Calculated properties

PET-OMat-S (machine-learned potential) run on CoNiSi4 (No. 12) finished: mean atomic volume = 12.9 Å3/atom
PBEsol run on Sn4Ge9Si3 (No. 156) finished: unit cell dimension a = 4.111 angstrom, c = 27.31 angstrom, crystal density = 5.039 g/cm^3, average nearest-neighbor distance = 2.494 angstrom